Calculated properties

Compound  System  Theory  ¹³C hyperfine tensor eigenvalue with the smallest absolute value [MHz]  ¹³C hyperfine tensor eigenvalue with the second-largest absolute value [MHz]  ¹³C hyperfine tensor eigenvalue with the largest absolute value [MHz]  Core spin-polarisation contribution to the ¹³C Fermi contact term [MHz]
3C-silicon carbide  nearest-neighbor O_{C}–v_{Si} pair, 3C polytype, charge -1, spin 1/2, about Cs symmetry, nucleus: C with 4 Si at 1.88 to 1.91 Å, 2.93 Å from the atom with the most spin  DFT-HSE06  12.2  12.5  22.5  -3.25